Simulation summary

## ScZrTiAl (P4/nmm), (100) surface, 10.4 Å film
WC results
remark: doubtful: it includes the strain energy of another functional's geometry
surface energy: 1.7 J/m2